Calculated properties

[r2SCAN+rVV10] monoclinic HfO2(-111) fluorinated to 18.3 F atoms/nm², W atom (bonded to 6 C) of intact adsorbed W(CO)6, surface coverage 0.76 nm⁻² (remark: the surface is metastable, as it has a lower form; a bond of the surface opens): minimum bond distance r_min(W–C) = 1.99 angstrom, length of the longest tungsten–carbon bond = 2.07 angstrom, z − z(top heavy atom of the adsorbate-free surface) = 2.7 angstrom